First-principles data

A-type lanthana, germanium–silicon defect pair (Ge_La–Si_La), charge -1, spin 1/2, about C1 symmetry, nucleus: La with 7 O at 2.39 to 2.88 Å, 3.48 Å from the atom with the most spin / DD-PBE0 on HSE06 geometries (remark: this charge is never the stable one; the isotropic part lacks core polarization) / isotropic HFCC for lanthanum-139 62.7 MHz / anisotropic ¹³⁹La hyperfine coupling constant b (A∥ = a + 2b) 12.8 MHz
monoclinic HfO2 (P21/c), La on Hf's site next to W on Hf's site, charge 0, spin 1/2, about C1 symmetry, nucleus: La with 7 O at 2.25 to 2.44 Å, part of the defect, 3.36 Å from the atom with the most spin / DD-PBE0 on HSE06 geometries (remark: hardly checked against measurements for such a metal; the isotropic part lacks core polarization) / isotropic HFCC for lanthanum-139 14.3 MHz / anisotropic ¹³⁹La hyperfine coupling constant b (A∥ = a + 2b) 1.39 MHz
HZO (Pc), lanthanum–tantalum defect pair (La_Zr–Ta_Hf), polar orthorhombic phase, Hf and Zr in alternate (001) planes, charge +1, spin 1/2, about C1 symmetry, nucleus: La with 8 O at 2.29 to 2.88 Å, part of the defect, 2.32 Å from the atom with the most spin / HSE06 hybrid DFT (remark: a lower, rearranged state exists; the isotropic part lacks core polarization) / isotropic HFCC for lanthanum-139 125 MHz / anisotropic ¹³⁹La hyperfine coupling constant b (A∥ = a + 2b) 46.5 MHz